First-principles data

[hybrid DFT (HSE06)] Cu3VTe3Se (space group R3m): cell volume per atom = 25.7 A^3/atom
[DFT (r2SCAN)] URu2Pt (space group P4/mmm): cell volume per atom = 16.1 A^3/atom
[hybrid DFT (HSE06)] TaMo2O6 (space group P42/mnm) (remark: without spin-orbit coupling): minimum direct CB1–CB2 splitting near the CBM (HSE06, up to 5 eV) = 0.61 eV
[hybrid DFT (HSE06)] Ho6NpO12 (space group R-3) (remark: 4f levels left out): calculated band-gap energy = 3.82 eV
[DFT (r2SCAN)] Na2BaSnS4 (space group I-42m), (310) surface: surface formation energy = 0.48 J/m²
[DFT (r2SCAN)] Ti4MoIr3 (space group I4/mmm), (314) surface: surface formation energy = 2.66 J/m²
[hybrid DFT (HSE06)] NaLaPdO3 (space group P-1): calculated band-gap energy = 3.34 eV
[r2SCAN+D4] GaGeSe (space group R-3m), neutral Va_Se center: change in net magnetic moment per vacancy = 0.00 Bohr magnetons